Formula & Symmetry & System & Method & Remark & Result \\
\hline
hexagonal GaPtZr & P6̄2m, No. 189 & r2SCAN structure & r2SCAN meta-GGA & - & ρλ along the a axis at constant λ 418 ×10⁻¹⁶ Ω m²; ρ₀λ product along c (constant mean free path approximation) 9.68 ×10⁻¹⁶ Ω m²; ρ_0λ from the directionally averaged conductivity in the constant-mean-free-path approximation 27.7 ×10⁻¹⁶ Ω m² \\
a-Si₃N₄ slab terminated by NH₂ (4.3 nm⁻²) and NH (4.3 nm⁻²) & - & reaction N-H* + Hf(OiPr)4 → N-Hf(OiPr)3* + iPrOH (Hf(OiPr)4 = tetraisopropoxohafnium) at a full inhibitor layer of acetic acid (bound by AcOH + NH2* → C2H3O2* + NH3; 4.3 per nm²), less one molecule per cell,, 1.16 nm² cell, gas at 10 Pa & transition-state theory on ωB97M-V//r²SCAN+rVV10 & not checked against measurements; its edge-sharing tetrahedra may be unusually reactive; one patch of a glass that a learned potential made; the slab has a lower form; with estimated vibrations & log10 of the back-reaction rate constant in s⁻¹ at 250 °C 8.3; log10 of the reaction probability per surface collision at 250 °C -5.9 \\
cluster of 2 Ir atoms on a WSe₂ monolayer & - & unreacted with the surface & r²SCAN+rVV10 & this method missed its lab check; rests on an intact structure that is metastable against reacting with the surface; its magnetic state differs between methods; the flat form isn't level & energy of the heaped or upright form less the flat-lying form -0.26 eV \\
Sc-doped wurtzite AlN with Sc on 27.1% of cation sites & - & stress-free, one quasi-random Al35Sc13N48 cell, lowest unconstrained path found for polarization reversal in 48 formula units & r2SCAN meta-GGA & not checked against measurements & barrier height for polarization switching 70.8 meV per formula unit \\
cleavage of the Sn-O bond in Sn(OH)₃-OSi(OH)₃ (a model cluster for Sn silicate) by aqueous HF & - & 3 further explicit waters, etchant at 1 mol/L, a path on which the metal first binds the new group & B3LYP-D4/C-PCM & this method missed its lab check; the metal has fewer neighbors than in many solids, so may react far more easily than its film; the metal may hold too few waters; ωB97M-V's barriers on metals are below measured ones; forms with a further bridge, which can be much lower, were left out & G(top) − G(bottom) at 25 °C for the two points that set the ωB97M-V barrier 45.0 kJ mol⁻¹ \\
gas-phase electron-impact dissociative ionization MoHF + e⁻ → H⁺ + MoF + 2e⁻ & - & - & r²SCAN-D4//ωB97X-D3(BJ) & not checked against measurements & thermochemical threshold E_th(0 K) 16.14 eV \\
gas-phase reaction Ga(OAc) → Ga + OAc & - & - & a collision-limit estimate on ωB97M-V//PBE0-D3(BJ) & not checked against measurements & upper-bound log10 k(p→∞) at 200 °C, with k in s⁻¹ -34.4; upper-bound log10 k(p→∞) at 300 °C, with k in s⁻¹ -25.5; upper-bound log10 k(p→∞) at 400 °C, with k in s⁻¹ -19.3 \\
aqueous equilibrium HI ⇌ I⁻ + H⁺ & - & - & ωB97M-V/SMD//B3LYP-D4 with no outer waters and a literature proton hydration energy & this method missed its lab check; the method's mean absolute error on like measurements is 3.0 log units & negative base-10 logarithm of the acid dissociation constant at 25 °C -9.5; Δ_rG⦵(25 °C) -54.5 kJ mol⁻¹ \\
a-InZnO (In:Zn = 1:3) & - & In atom (neighbours O at 2.10, 2.13, 2.16, 2.20, 2.21 and 2.30 Å; nearest metal Zn at 2.94 Å; 3.99 Å from the defect) at interstitial H (charge 0; as H on metal; nearest metals Zn at 1.6 Å, Zn at 1.7 Å, Zn at 2.8 Å, In at 2.9 Å and Zn at 3.4 Å) & HSE06 on r²SCAN geometries & a learned potential made the glass; the structure isn't a minimum in HSE06; this method's Ga and In couplings were 30 to 70% too small in two measured radicals; the isotropic part lacks core polarization; this form is never the stable one in HSE06 & ¹¹⁵In hyperfine tensor average (A_xx + A_yy + A_zz)/3 -59.7 MHz; ¹¹⁵In hyperfine interaction along the principal axis of weakest coupling -59.3 MHz; principal value of A(¹¹⁵In) with the second-largest magnitude -59.7 MHz; largest-magnitude eigenvalue of the In-115 hyperfine matrix -60.3 MHz \\
dissociation of adsorbed SiH₂Cl into adsorbed SiHCl and H on Ni/Si-terminated NiSi(010) (b < a < c setting) & - & - & RPBE//rev-vdW-DF2 & the barrier may be too low, as DFT didn't follow the whole path & activation barrier relative to the adsorbed reactant 0.31 eV \\
Cu(111) with 1.1 Br per nm² on its terrace & - & etch step *CuBr + *Br → CuBr2(g) (the Cu is an adatom, and takes Br from the terrace), 0.88 nm² cell & transition-state theory on rev-vdW-DF2//r²SCAN+rVV10 & not checked against measurements; a higher saddle may lie on the way; the products lie above the transition state & log10(k/s⁻¹) for barrier crossing at 25 °C 10.8; log10(k/s⁻¹) for barrier crossing at 250 °C 11.5; log10(k/s⁻¹) for barrier crossing at 600 °C 11.9 \\
the first transition state in the aqueous cleavage of the Al-O bond of Al(OH)2(H2O)-OSi(OH)3 (a cluster model of a silicate of Al) by HCl & - & 3 further explicit waters, etchant at 1 mol/L, its parts already together, a path on which the metal first binds the new group; at this point: Al-Cl forms & B3LYP-D4/C-PCM & - & length of the Al–O bond to the leaving group 1.731 Å; imaginary frequency (absolute value) 78 1/cm; forming Al–Cl bond distance 2.929 Å; angle θ between the incipient bond and the bond to the leaving group (LG) 86 deg \\
aqueous conversion of [Ti(HPO4)(OH)3(H2O)2]⁻ (distorted octahedral, singlet, ligand bound by 1 phosphoryl O, protonated at phosphoryl O) to [Ti(HPO4)(OH)3]⁻ (trigonal bipyramidal, singlet, ligand bound by 2 phosphoryl O, protonated at phosphoryl O) & - & balanced by liquid water; ligand, in any protonation state: phosphate & PBE0-D3(BJ)/SMD//B3LYP-D4 with no outer waters & not checked against measurements & standard Gibbs energy change at 25 °C -15.2 kJ mol⁻¹ \\
α-cristobalite SiO2(101) with 4.9 single silanols per nm² & - & etch step (*O)3Ti(OH) + HCl(g) → (*O)3TiCl + H2O(g) (HCl replacing OH; Ti in place of the reacting Si atom), 1.63 nm² cell & HSE06-D3(BJ)//r²SCAN+rVV10 with a ωB97M-V cluster correction & r2SCAN+rVV10 missed its lab check on barriers; a higher saddle may lie on the way; the saddle covers only a later part of the step & activation energy barrier with the start of the path taken as zero 0.28 eV; E(TS) − E(separated reactants) -0.58 eV; max(E_later − E_earlier) over all pairs of states on the reaction pathway, desorption included 0.61 eV \\
A-lanthanum oxide & - & Al_La, in its lowest form at each charge & HSE06 hybrid DFT & the supercell may bias an open shell's anisotropy; unreliable, as a carrier is only weakly bound; not checked against measurements & P_min (q = -1, E_F at VBM), lowest principal value of the elastic dipole tensor P_ij (P > 0 for expansion) -6.2 eV; middle of the three eigenvalues of the elastic dipole P, charge state q = -1, Fermi level pinned at the VBM, P > 0 for expansion -5.2 eV; largest principal value of the elastic dipole tensor in charge state -1 with the Fermi level at the VBM (positive for lattice expansion) 2.8 eV \\
W(110) surface reaction step WOF₄(s) + BH₂(s) → WOF₃(s) + BH₂F(s), with (s) denoting an adsorbed surface species & - & - & rev-vdW-DF2 & this method puts whole depositions too far uphill & energy change of the surface reaction, each species adsorbed on its own -0.55 eV \\
the reaction Ni(CH3C(O)CHC(CH2)O)* → Ni* + CH3C(O)CHC(CH2)O* on Si-terminated NiSi2(111) & - & - & harmonic transition-state theory on rev-vdW-DF2 & this method missed its lab check on barriers; the saddle has no imaginary mode on a rigid slab; the surface itself rearranges; the barrier may be too low, as DFT didn't follow the whole path; an earlier saddle may be higher & log10 of the forward rate constant in s⁻¹ at 200 °C 1.7; log10 of the forward rate constant in s⁻¹ at 300 °C 3.5; log10 of the forward rate constant in s⁻¹ at 400 °C 4.8; log10 of the reverse rate constant in s⁻¹ at 300 °C, per site at unit coverages 5.0 \\
amorphous InGaZnO₄ & - & O atom (bonded to 2 Ga and 1 Zn; 3.18 Å from the defect) at an O vacancy holding one H (charge -1; as H on metal; the missing O was bonded to 1 In, 1 Ga and 1 Zn; nearest metals Ga at 1.4 Å, In at 1.7 Å, Zn at 2.2 Å, Zn at 3.3 Å and In at 3.5 Å) & r2SCAN meta-GGA & not checked against measurements; a learned potential made the glass; metals trap two of the electrons, and in HSE06 such forms are almost never as stable as charge +1; without the cell's charged background, about 0.2 eV higher per unit of positive charge; with the core hole its sign may differ & O 1s XPS binding energy shift (initial-state approximation) referenced to the mean of all O sites in the defect-free film -0.78 eV; ΔE_B(O 1s, initial state) with respect to the same site in the defect-free cell 0.02 eV \\
Ti at the Σ7 (321)[-111] symmetric tilt grain boundary in fcc Rh & - & one solute atom per 0.81 nm² & r2SCAN meta-GGA & not checked against measurements; the host has moments that may be an artifact & free-surface segregation energy, ΔE_seg^FS, relative to substitutional solute in bulk Rh, for the lowest-energy site on either fracture surface (negative = segregation favored) -0.32 eV \\
an isolated pair of neutral Ca and In atoms & - & lowest electronic state found, spin-unrestricted & scalar-relativistic LDA & unlike r2SCAN's & excess of α over β electrons at an interatomic distance of 0.5 Å 1; excess of α over β electrons at an interatomic distance of 1.2 Å 1; excess of α over β electrons at an interatomic distance of 1.5 Å 1 \\
unsupported 8-cation-layer (011) slab cleaved from ferroelectric o-HfO₂ (Pca21) & - & polar axis c, with 1 NH3 taken up on each face per 37 Å² cell & r²SCAN+rVV10 & not checked against measurements; includes the effect of the field from its faces' net charge; it may have no barrier to the lower form; rough, as the bare film leaves this phase; only metastable & [E(slab + n NH₃) − E(bare slab) − n E(NH₃)]/n -0.675 eV \\
pair of neutral Ta and Os atoms in vacuum & - & lowest electronic state found, head-on collision, by centre-of-mass energy & scalar-relativistic r²SCAN & not checked against measurements & internuclear separation at closest approach for E = 300 eV 0.979 Å; internuclear separation at closest approach for E = 1000 eV 0.758 Å; internuclear separation at closest approach for E = 3000 eV 0.578 Å \\
(110) surface of molybdenum carrying 3.6 Br per nm² on the terrace & - & etch step *MoBr + *Br → MoBr2(g) (the Mo is an adatom, and takes Br from the terrace), 1.12 nm² cell & rev-vdW-DF2//r²SCAN+rVV10 & not checked against measurements & energy barrier 0.22 eV; reverse barrier height referenced to the adsorbed products 0.26 eV \\
polar orthorhombic (Pca21) Hf₀.₅Zr₀.₅O₂ with Y on 12.5% of the cation sites and compensating vacancies on 3.12% of the O sites & - & stress-free, one quasi-random Hf14Zr14Y4O62 cell & r²SCAN+rVV10 & - & Z*(Y), mean 3.95 e; Z*(Hf), mean 5.16 e; Z*(Zr), mean 5.27 e; Z*(O), mean -2.61 e \\